sodium zirconium selenide (Na2ZrSe3) (space group C2/m)
functional: r²SCAN
remark: doubtful: it includes the strain energy of another functional's geometry
heat of formation: -1.56 eV per atom